Ir (Fm-3m), in biaxial tension in (110), equal strains in the plane, free along its normal by r2SCAN -> Ir–Ir distance for the most elongated neighbor pair under 0% biaxial strain 2.718 angstrom, Ir–Ir distance for the most elongated neighbor pair under 0.8% biaxial strain 2.739 angstrom, Ir–Ir distance for the most elongated neighbor pair under 2% biaxial strain 2.772 angstrom, Ir–Ir distance for the most elongated neighbor pair under 4% biaxial strain 2.826 angstrom, Ir–Ir distance for the most elongated neighbor pair under 6% biaxial strain 2.881 angstrom